Calculated properties

Te adatom on a freestanding 2H-WS$_2$ monolayer was studied in r2SCAN+rVV10 (remark: not checked against measurements), where its binding energy of the free neutral atom to the sheet (positive if bound) equals 0.88 eV.
Within r2SCAN+rVV10, Au adatom on a freestanding 2H-MoTe$_2$ monolayer (remark: not checked against measurements) is found to have a binding energy of the free neutral atom to the sheet (positive if bound) of 1.39 eV.
Within r2SCAN+rVV10, an adatom of Mo on free-standing monolayer 2H-MoS2 (remark: the same atoms are lower as another defect; not checked against measurements) is found to have a binding energy of the free neutral atom to the sheet (positive if bound) of 1.19 eV.
intralayer interstitial Co in free-standing monolayer MoSe$_2$ (2H phase) was studied in HSE06 (remark: the same atoms are lower as another defect; not checked against measurements), where its binding energy of the free neutral atom to the sheet (positive if bound) equals 0.08 eV.
Cr adatom on a freestanding 2H-WSe$_2$ monolayer was studied in HSE06 (remark: not checked against measurements), where its binding energy of the free neutral atom to the sheet (positive if bound) equals 0.40 eV.
Cu_i (within the layer) in free-standing single-layer InSe was studied in rev-vdW-DF2 (remark: depends on the cell's size; the same atoms are lower as another defect; its spin or shape changed in this method; not checked against measurements), where its binding energy of the free neutral atom to the sheet (positive if bound) equals 2.13 eV.